Simulation summary

Ti(NH)Cl2* → TiNCl2* + H* on N/Ti-terminated TiN(100) by r2SCAN+rVV10//rev-vdW-DF2 (remark: this method puts whole depositions too far uphill) -> reaction energy at infinite separation of the adsorbed species 0.55 eV